With ωB97M-V//r2SCAN+rVV10, we obtain for the reaction MoO2Br* + H2 → MoHOBr(OH)* on amorphous Ta2O5 with 4.7 OH nm⁻² after the reaction O-H* + MoO2Br2 → O-MoO2Br* + HBr (1.27 nm² supercell) (remark: not checked against measurements; one patch of a glass that a learned potential made; the precursor's own reaction is doubtful; the reference surface relaxed to a lower form; the slab has a lower form) a barrier height measured from the adsorbed state of 1.74 eV, a ΔE‡ relative to the separated reactants of 1.62 eV and an E(adsorbed products) − E(separated reactants) of 0.39 eV.
With r2SCAN+rVV10, we obtain for the reaction SiCl4 → SiCl3* + Cl* (with one of the surface's OH pulled off it and onto the Si in the product's settled form, so that the unit has no bond to the surface) on amorphous Al2O3 with 7.2 OH per 100 Å² of surface (1.11 nm² supercell) (remark: this method missed its lab check on barriers; a higher saddle may lie on the way; includes a surface proton's move; one patch of a glass that a learned potential made; other bonds change too; the slab has a lower form) a barrier height measured from the adsorbed state of 0.20 eV.
With r2SCAN+rVV10, we obtain for the reaction [C2H3O2]* + Ru(EtCp)(NC4H4) → EtCp* + [C2H3O2]Ru(NC4H4)* (Ru(EtCp)(NC4H4) = (ethylcyclopentadienyl)(pyrrolyl)ruthenium) at a full inhibitor layer of acetic acid (bound by AcOH → C2H3O2* + ½ H2; 5.6 per nm²) on bare TiN(100) (1.78 nm² cell) (remark: not checked against measurements; from a constrained structure, not a true saddle; its electronic state is in doubt) a barrier height measured from the adsorbed state of 5.18 eV.
Calculations on the reaction C6H11* + H2O → C6H12O + H* at a full inhibitor layer of 3-hexyne (bound by hexyne + H* → C6H11*; 2.7 per nm²) on native oxide of tungsten, modeled as amorphous WO3 with 4.1 OH per nm² (1.46 nm² supercell) with rev-vdW-DF2//r2SCAN+rVV10 (remark: r2SCAN+rVV10 missed its lab check on layers' densities and losses; an approximate top, which may be no true saddle; one patch of a glass that a learned potential made) yield a barrier height measured from the adsorbed state of 2.23 eV and a ΔE‡ relative to the separated reactants of 1.84 eV.
With rev-vdW-DF2//r2SCAN+rVV10, we obtain for the reaction RuCpEt(CO)2 → Ru(C5H5)Et(CO)* + CO* (RuCpEt(CO)2 = dicarbonyl(cyclopentadienyl)(ethyl)ruthenium) on disordered RuO2 layer on Ru(0001), with 3.8 OH per nm² (a model of ruthenium's native oxide) (1.57 nm² supercell) (remark: r2SCAN+rVV10 missed its lab check on barriers; its electronic state is in doubt; one patch of a glass that a learned potential made) a barrier height measured from the adsorbed state of 1.31 eV and a ΔE‡ relative to the separated reactants of 0.49 eV.
Calculations on the reaction Ru(PhEt)(Et-chd·H)* + H2 → Ru(Et-chd·H)(H2)* + PhEt (with further changes of bonds) on amorphous HfO2 with 6.7 OH sites per square nanometer on which Ru(PhEt)(Et-chd) has chemisorbed by Ru-O bond formation and H transfer from surface O-H to the Et-chd ligand (1.19 nm² supercell) with rev-vdW-DF2//r2SCAN+rVV10 (remark: not checked against measurements; a lower path may exist; one patch of a glass that a learned potential made; the precursor's own reaction is doubtful; the saddle covers only part of the step) yield a barrier height measured from the adsorbed state of 1.23 eV and a ΔE‡ relative to the separated reactants of 1.08 eV.
Calculations on the reaction Si-H* + SiCl4 → Si-Cl* + SiHCl3 on hydrogen-passivated Si0.5Ge0.5(100)-(2×1) surface with a single H on every dimer atom (1.22 nm² supercell) with optB88-vdW//r2SCAN+rVV10 (remark: r2SCAN+rVV10 missed its lab check on barriers; one random arrangement of the alloy) yield a barrier height measured from the adsorbed state of 1.50 eV and a ΔE‡ relative to the separated reactants of 1.07 eV.
Calculations on the reaction Rh(acac)3 → Rh(acac)2* + acac* (Rh(acac)3 = tris(acetylacetonato)rhodium) on bare Ru(0001) surface (1.57 nm² supercell) with optB88-vdW//r2SCAN+rVV10 (remark: r2SCAN+rVV10 missed its lab check on barriers; crowded by its periodic images; from a constrained structure, not a true saddle; the adsorbed molecule has a nearly broken bond) yield a barrier height measured from the adsorbed state of 0.86 eV.